[r2SCAN+rVV10] LiCaBrCl2 [P21/m]: average QTAIM atomic volume of Li = 3.9 Å^3, average QTAIM atomic volume of Ca = 13.5 Å^3, average QTAIM atomic volume of Br = 39.0 Å^3, average QTAIM atomic volume of Cl = 34.1 Å^3
[HSE06 hybrid DFT] AuPdTe3 [P21/m]: calculated band gap with SOC = 0.00 eV
[HSE06 hybrid DFT] RuOF3 [P212121]: calculated band gap = 2.38 eV
[r2SCAN+U] CuMg2P2O8 [P-1]: 3d-projected electron count per Cu site in the occupied bands = 9.2, centre of gravity of the occupied Cu 3d states with respect to the top of the valence band = -3.26 eV, 3p-projected electron count per P site in the occupied bands = 1.0, centre of gravity of the occupied P 3p states with respect to the top of the valence band = -5.14 eV, 2p-projected electron count per O site in the occupied bands = 5.2, centre of gravity of the occupied O 2p states with respect to the top of the valence band = -2.89 eV